Simulation summary

According to vdW-DF2, the (001) facet of Ni3Al4 in C2/m (9.0 Å thick) (remark: doubtful) has a DOS near EF (about ±0.2 eV) of 0.523 states/eV per atom.

According to PBE, RhPt in P4/mmm has a DOS near EF (about ±0.2 eV) of 1.718 states/eV per atom.

According to r²SCAN, the (110) surface of IrCo2Ni in Pmmm (4.2 Å film) (remark: not the ground state) has a DOS near EF (about ±0.2 eV) of 1.059 states/eV per atom, a near-EF spin polarization of -58.45 % and a maximum atom-resolved spin moment of 2.102 μB.

At the r²SCAN level, the (100) facet of tetragonal germanium arsenide (16.8 Å thick) (remark: doubtful) shows a DOS near EF (about ±0.2 eV) of 0.337 states/eV per atom.

According to LDA (VWN), the (110) surface of B2 PdAl in Pm-3m (6.5 Å film) has a DOS near EF (about ±0.2 eV) of 0.429 states/eV per atom.

According to vdW-DF-cx, an atomically thin sheet of HfVTe4 in P2/m (layer count 1) has a DOS near EF (about ±0.2 eV) of 0.541 states/eV per atom, a near-EF spin polarization of 61.48 % and a maximum atom-resolved spin moment of 1.665 μB.

At the PBE level, Ti3GaAl2 in P2/m shows a DOS near EF (about ±0.2 eV) of 0.863 states/eV per atom.

According to PBEsol, ordered Sn0.75Si0.25 in I-42d has a DOS near EF (about ±0.2 eV) of 0.499 states/eV per atom.

At the LDA level, an atomically thin sheet of SnCuO2 in P4mm (layer count 1) (remark: doubtful) shows a DOS near EF (about ±0.2 eV) of 0.243 states/eV per atom.

According to PBEsol, the (001) facet of Ti3CN2 in I4/mmm (12.7 Å thick) has a DOS near EF (about ±0.2 eV) of 0.356 states/eV per atom.

At the PBE level, the (010) facet of Ta2VC3 in Immm (6.5 Å thick) (remark: doubtful) shows a DOS near EF (about ±0.2 eV) of 0.457 states/eV per atom.

At the r²SCAN level, SrZrAg2Ga2 in Imm2 shows a DOS near EF (about ±0.2 eV) of 0.631 states/eV per atom.

At the LDA level, the (11-20) surface of GeSi3C3Sn in R3m (5.0 Å film) shows a DOS near EF (about ±0.2 eV) of 0.289 states/eV per atom.

According to PBEsol, a slab cut parallel to the (0001) plane of ScCd3 (around 10 angstroms thick, outermost cadmium swapped out for magnesium) (remark: doubtful) has a DOS near EF (about ±0.2 eV) of 0.746 states/eV per atom.

According to PBEsol, Ga2InAsSb2 in I-4m2 has a DOS near EF (about ±0.2 eV) of 0.386 states/eV per atom.

According to PBE, the (100) facet of LiBe2PbGe in P4/nmm (3.9 Å thick) (remark: doubtful) has a DOS near EF (about ±0.2 eV) of 0.384 states/eV per atom.

According to PBEsol, the (010) facet of Al2Cu in Cmcm (17.5 Å thick) has a DOS near EF (about ±0.2 eV) of 0.349 states/eV per atom.

According to PBE, the (001) facet of C54 titanium digermanide (11.0 Å thick) has a DOS near EF (about ±0.2 eV) of 0.761 states/eV per atom.

According to revPBE, the (100) facet of Pd2GaSb in Pmn2_1 (7.5 Å thick) has a DOS near EF (about ±0.2 eV) of 0.417 states/eV per atom.

According to PBE, the (010) facet of PtNiSi2 in Pmc2_1 (17.3 Å thick) has a DOS near EF (about ±0.2 eV) of 0.427 states/eV per atom.

At the PBEsol level, FeCoNi2 in Pmmm shows a DOS near EF (about ±0.2 eV) of 0.861 states/eV per atom, an average Fermi velocity of 2.903 10⁵ m/s, a near-EF spin polarization of -64.17 % and a maximum atom-resolved spin moment of 2.614 μB.

According to PBE, the (001) facet of Mo2Fe in Fmmm (6.4 Å thick) has a DOS near EF (about ±0.2 eV) of 1.025 states/eV per atom, a near-EF spin polarization of -2.81 % and a maximum atom-resolved spin moment of 2.400 μB.

At the PBEsol level, the (11-20) facet of molybdenum mononitride in P6_3/mmc (7.1 Å thick) shows a DOS near EF (about ±0.2 eV) of 0.603 states/eV per atom.

At the PBE level, the (10-10) facet of PdCo2 in P6_3/mmc (3.6 Å thick) shows a DOS near EF (about ±0.2 eV) of 1.480 states/eV per atom, a near-EF spin polarization of -78.46 % and a maximum atom-resolved spin moment of 2.032 μB.

According to PBEsol, the (001) facet of PtCo2Si6 in Immm (11.4 Å thick) has a DOS near EF (about ±0.2 eV) of 0.463 states/eV per atom.

At the r²SCAN level, FeNiB2 in P21/m shows a DOS near EF (about ±0.2 eV) of 0.320 states/eV per atom.

According to PBEsol, the (001) facet of Ta2NbSi6 in C222 (19.8 Å thick) has a DOS near EF (about ±0.2 eV) of 0.584 states/eV per atom.

At the LDA level, the (10-11) facet of hexagonal close-packed cadmium (7.1 Å thick) (remark: doubtful: the cells may differ in a second way, such as a distortion that only some of them made, so their differences needn't come from the stated change) shows a DOS near EF (about ±0.2 eV) of 0.392 states/eV per atom.

At the LDA level, the (10-11) facet of α-molybdenum diboride (8.2 Å thick) shows a DOS near EF (about ±0.2 eV) of 0.472 states/eV per atom.

At the vdW-DF level, the (110) facet of titanium nitride (4.5 Å thick) shows a DOS near EF (about ±0.2 eV) of 0.541 states/eV per atom.

At the PBE level, GeSi2C2Sn in P3m1 shows a DOS near EF (about ±0.2 eV) of 0.128 states/eV per atom.

At the PBEsol level, the (11-20) facet of PtSeTe in P3m1 (5.9 Å thick) shows a DOS near EF (about ±0.2 eV) of 0.333 states/eV per atom.